Simulation summary

When Nb2PdS3Se3 (Cm) (+1.6% strain applied along the [010] axis) is calculated with vdW-DF2, the atomic volume is 23.7 Å3/atom.